First-principles data

BaLa2Fe (R3m) | PBEsol | average DOS within approximately ±0.4 eV of the Fermi level 1.194 states/eV per atom